Calculated properties

r2SCAN+rVV10 run on H3OF in Cc, #9 finished: energy above competing phases = 28 meV/atom
DFT (r2SCAN) run on MgTcB4 in Immm finished: energy above competing phases = 46 meV/atom
DFT (r2SCAN) run on Ca2YS3 in P-3m1, #164 finished: energy above competing phases = 12 meV/atom, states at Fermi level = 0.21 per eV per atom
r2SCAN+rVV10 run on Rb4BaAs2Se in I4/mcm, #140 finished: energy above competing phases = 75 meV/atom
r2SCAN+D4 run on HfNI in Pmmn, #59 finished: energy above competing phases = -123 meV/atom
DFT (r2SCAN) run on RbNaNb2O6 in Pm, #6 finished: energy above competing phases = 28 meV/atom
DFT (r2SCAN) run on Y2BeN2S in R-3m finished: energy above competing phases = 54 meV/atom
DFT (r2SCAN) run on LaCo2SiB in I4mm, #107 finished: energy above competing phases = 59 meV/atom, states at Fermi level = 0.48 per eV per atom
r2SCAN+rVV10 run on FeGa4As4Se in Cm, #8 finished: energy above competing phases = 55 meV/atom, cohesive energy = 3.57 eV/atom
r2SCAN+rVV10 run on BaMg2 in Fd-3m, #227 finished: energy above competing phases = 16 meV/atom, states at Fermi level = 1.25 per eV per atom
DFT (r2SCAN) run on LaTaON2 in C2, #5 finished: energy above competing phases = 24 meV/atom
DFT (r2SCAN) run on NiCuAu2 in P4/mmm, #123 finished: energy above competing phases = 66 meV/atom